First-principles data

Formula	System	Method	Remark	Reaction threshold energy from thermochemistry at 0 K [eV]
gas-phase dissociative ionization e⁻ + InCl2(SMe) → InCl2 + SMe⁺ (rearranged) + 2 e⁻	-	r²SCAN-D4//ωB97X-D3(BJ)	not checked against measurements	10.64
the gas-phase ion-pair formation e⁻ + GaMe3(thf) → GaMe2(thf)⁺ + CH3⁻ + e⁻	thf: tetrahydrofuran	B2GP-PLYP-D3(BJ)//ωB97X-D3(BJ)	not checked against measurements	7.93